Calculations on a Ga vacancy near the interface of Al2O3 on GaN(0001) (0.8 Å into the GaN from interface 1, the Ga face, (0001), of GaN against Al2O3, at a site bonded to 3 N + 1 O) with r2SCAN (remark: one site in one model; a metastable level in HSE06; a broken-symmetry spin state; the same calculation in HSE06 missed its lab check) yield a transition level above valence band of GaN (0/-1) of 0.56 eV.
With r2SCAN, we obtain for an O vacancy near the interface of SiO2 on the polar faces of GaN (1.8 Å into the amorphous SiO2 from interface 2, the N face, (000-1), of GaN against SiO2, at a site bonded to 1 Ga + 1 Si) (remark: one site in one model; the defect moves or rebonds away from this site; not converged with the cell's size; the same calculation in HSE06 missed its lab check) a transition level above valence band of GaN (+2/0) of 1.46 eV.
With r2SCAN, we obtain for an N vacancy near the interface of Si3N4 on the polar faces of GaN (4.0 Å into the amorphous Si3N4 from interface 2, the N face, (000-1), of GaN against Si3N4, at a site bonded to 3 Si) (remark: one site in one model; one charge is only metastable; the defect moves or rebonds away from this site; the same calculation in HSE06 missed its lab check) a transition level above valence band of GaN (+1/-1) of 2.49 eV.
Calculations on a near-interface interstitial H atom in the pseudomorphic Al0.25Ga0.75N-on-GaN(0001) stack (0.1 Å into the Al0.25Ga0.75N from interface 2, the N face, (000-1), of GaN against Al0.25Ga0.75N, bonded to 1 Ga + 1 N at charge +1, bonded to 1 Al + 2 Ga at charge -1) with HSE06 (remark: one site in one model; one charge is only metastable; its depth differs with its charge; this method missed its lab check) yield a transition level above valence band of GaN (+1/0) of 3.61 eV, a transition level below conduction band of GaN (+1/0) of -0.40 eV, a transition level above valence band of Al0.25Ga0.75N (+1/0) of 3.82 eV and a transition level below conduction band of Al0.25Ga0.75N (+1/0) of -0.11 eV.